With DFT-PBEsol, we obtain for the (001) surface of RuSbS [P21/c] (11.5 Å film) an average nearest-neighbor distance of 2.369 Å, a geometric slab thickness excluding atomic radii of 9.733 Å and a min. internuclear distance of 2.239 Å.
With DFT-PBE, we obtain for the (11-20) surface of InGaSb2 [P3m1] (4.5 Å film) a conduction band minimum below the vacuum level of 3.71 eV.